According to r2SCAN, initial state alone, Ru<sub>3</sub>O<sub>8</sub> [P2<sub>1</sub>/c, monoclinic] (element: O) has an average O 1s binding energy in the initial-state approximation of 528.87 eV and a site-to-site spread (max − min) of O 1s binding energies in the initial-state approximation of 0.43 eV.